Computed values

| Crystal | Symmetry | System | Functional | Remark | Result | measured |
|---|---|---|---|---|---|---|
| RuPSe | P21/c | at 6 GPa | r²SCAN | - | lattice constant a 5.866 Å; lattice constant b 5.891 Å; lattice constant c 5.952 Å; density 7.361 g/cm³; mean distance to the nearest neighbour 2.363 Å; shortest distance from Se to its first shell of neighbours 2.363 Å | RuPSe (arsenopyrite type, P21/c) at ambient pressure: density = 7.14 g/cm³ (298 K, X-ray density) |
| cubic PtSi₂ | Fm3̄m, cubic | - | PBEsol | without LO-TO splitting | top optical phonon 303 cm-1 | - |
| triclinic Ge₈TaV₂W | P1̄, triclinic | - | HSE06 | - | volume 15 Å³/atom | - |
| Zn3S2Te | R3m | - | PBEsol | - | calculated smallest direct gap 0.304 eV | - |
| orthorhombic Cu₃Mg₅ | Cmmm, orthorhombic | - | PBEsol | without LO-TO splitting | top optical phonon 368 cm-1 | - |
| tetragonal La₃N₃O₄Si₂ | I4̄m2, tetragonal | - | PBEsol | - | elastic constant C33 228.2 GPa; elastic constant C44 129.6 GPa; Poisson's ratio (Hill average) 0.266; longitudinal speed of sound in a polycrystal 7.042 km/s; transverse speed of sound in a polycrystal 3.978 km/s; elastic Debye temperature 581.1 K | - |
| orthorhombic GeSi₉ | Imm2, orthorhombic | - | r²SCAN | without LO-TO splitting | top optical phonon 512 cm-1 | - |
| Pd3FeAg2 | P4/mmm | - | EAM (force field) | doubtful: it relaxed to a cell whose proportions differ from the given one's by over 8% | elastic constant C44 59.73 GPa; Poisson's ratio (Hill average) 0.368; longitudinal speed of sound in a polycrystal 4.348 km/s; transverse speed of sound in a polycrystal 1.984 km/s; elastic Debye temperature 270.4 K | - |